DFT results

formula  system  theory  remark  axial ⁹¹Zr hyperfine coupling b (A∥ = a + 2b) [MHz]
monoclinic zirconia  chlorine replacing oxygen neighboring aluminum replacing zirconium, charge -1, spin 1/2, on the O site with 3 Zr at a mean 2.09 Å, about C1 symmetry, nucleus: Zr with 7 O at 2.05 to 2.31 Å, 5.65 Å from the atom with the most spin  DD-PBE0 on HSE06 geometries  hardly checked against measurements for such a metal; the orbital term is left out, and may be large; the isotropic part lacks core polarization  0.43